## Ba<sub>7</sub>Cu<sub>8</sub>PtSi<sub>16</sub>O<sub>48</sub> in P1
HSE06 results
remark: the magnetic order is undecided
net magnetic moment μ: 0.0 μB/atom

## Ca<sub>5</sub>Si<sub>2</sub>N<sub>6</sub> in C2/m
DD-r²SCANH results
difference between the lowest direct and fundamental band gaps (E<sub>dir</sub> − E<sub>g</sub>) in DD-r2SCANH: 0.34 eV

## Y<sub>11</sub>AgNb<sub>3</sub>ReO<sub>28</sub> in P1
HSE06 results
calculated band-gap energy: 1.8 eV

## MgGaAlO<sub>4</sub> (001) in Imma
r2SCAN results
E<sub>surf</sub>: 1.4 J/m²

## Rh2PtGe3 in Pnma
r2SCAN results
calculated density: 11.03 g/cm3
decomposition energy ΔE<sub>d</sub> (compound minus competing phases): -3 meV per atom
energy of cohesion: 5.27 eV per atom
total density of states (TDOS) at E<sub>F</sub>: 0.18 per eV per atom

## ScGeO in P4/nmm
r2SCAN results
volume per atom: 16 Å³/atom

## Ta<sub>2</sub>NiRhBe<sub>2</sub> in Cmcm
r2SCAN results
volume per atom: 13 Å³/atom

## Ta2SiTe4 in P21/c
r²SCAN+rVV10 results
calculated density: 8.19 g/cm3
decomposition energy ΔE<sub>d</sub> (compound minus competing phases): -18 meV per atom
energy of cohesion: 4.90 eV per atom

## Bi2SF4 in Cm
r²SCAN+D4 results
net magnetic moment μ: 0.0 μB/atom

## Ti4Ir2O in Fd-3m
r2SCAN results
calculated density: 10.04 g/cm3
decomposition energy ΔE<sub>d</sub> (compound minus competing phases): -18 meV per atom
energy of cohesion: 6.55 eV per atom
total density of states (TDOS) at E<sub>F</sub>: 0.86 per eV per atom

## Ti<sub>3</sub>NbB<sub>4</sub> in Amm2
r2SCAN results
heat of formation: -0.9 eV per atom

## Pd<sub>2</sub>Cu<sub>9</sub>Au<sub>2</sub>Zn<sub>3</sub>Sb<sub>2</sub> in P-3m1
r2SCAN results
net magnetic moment μ: 0.0 μB/atom

## Ga<sub>4</sub>SnSb<sub>2</sub>Te in I-42m, carriers: electrons
HSE06 with spin-orbit coupling where it matters, at 300 K results
electron density-of-states effective mass (HSE06): 0.04 m0

## Lu2O2(O2) in C2/m
r2SCAN results
modulus of elasticity in shear: 78 GPa
Young's modulus (Y): 203 GPa

## K12(AsO5)(AsO4)3 in P1
HSE06 results
calculated band-gap energy: 5.0 eV

## Hg8VMo7O32 in P2
r2SCAN results
heat of formation: -1.6 eV per atom

## Mn<sub>6</sub>Ga<sub>2</sub>B in I4/mmm
r2SCAN results
heat of formation: -0.2 eV per atom

## Na<sub>3</sub>CuNb<sub>4</sub>O<sub>12</sub> in R-3
HSE06 results
calculated band-gap energy: 2.6 eV

## Al7TiV7BO28 in P1
HSE06 results
calculated density: 3.56 g/cm3
decomposition energy ΔE<sub>d</sub> (compound minus competing phases): 90 meV per atom

## InGa<sub>5</sub>Sb<sub>29</sub> in P3m1
PBEsol results
heat of formation: 0.0 eV per atom

## KBa7Hf4Ta4O24 in P-43m
r2SCAN results
net magnetic moment μ: 0.0 μB/atom

## LaAcN2 in Cm, (10-1) surface
band alignment in G0W0 (on r²SCAN's bands) results
ionisation energy of the most stable surface (G₀W₀): 3.07 eV
G0W0 electron affinity: 1.60 eV

## Ta<sub>3</sub>W<sub>3</sub>Re<sub>2</sub>C<sub>5</sub>N<sub>3</sub> (001) in Pmm2
r2SCAN results
E<sub>surf</sub>: 2.2 J/m²

## BaCu2CdO4 in I-42m
PBEsol results
net magnetic moment μ: 0.0 μB/atom